NaSr4F10 (space group C2/m) | r2SCAN meta-GGA | electron effective mass along the a axis 32 mₑ | electron effective mass along [010] 43 mₑ
Ni3Cu4 (space group I4/mmm) | r2SCAN meta-GGA | magnetization M 0.19 Bohr magnetons per atom
Hg2Tl6SeS2 (space group C2/m) | r2SCAN+rVV10 | 5d-projected electron count per Hg site in the occupied bands 9.9 | Hg 5d-band center vs. VBM (occupied states) -7.12 eV | 6s-projected electron count per Tl site in the occupied bands 1.8 | Tl 6s-band center vs. VBM (occupied states) -5.22 eV | 6p-projected electron count per Tl site in the occupied bands 1.2 | 4p-projected electron count per Se site in the occupied bands 4.5
Sr2MgPd3As4 (space group P-4m2) | HSE06 hybrid DFT | theoretical band gap Eg 0.00 eV
V6PdSn (space group Pm-3) | r2SCAN meta-GGA | mean Bader effective charge QB of V 0.51 e | mean Bader effective charge QB of Pd -1.73 e | mean Bader effective charge QB of Sn -1.30 e
YAg2Al3 (space group P6/mmm) | r2SCAN meta-GGA | Im ε_inter at ħω = 3 eV 16 | Im ε_inter at ħω = 5 eV 6.3
PdAgAl2 (space group P4/mmm) | r2SCAN meta-GGA | Im ε_inter at ħω = 0.5 eV 40 | Im ε_inter at ħω = 0.75 eV 8.7 | Im ε_inter at ħω = 1 eV 4.8 | Im ε_inter at ħω = 1.25 eV 5.7 | Im ε_inter at ħω = 1.5 eV 10 | Im ε_inter at ħω = 2 eV 19
C14H6CrO6S (space group P-1) | r2SCAN+rVV10 | electron effective mass 9.80 mₑ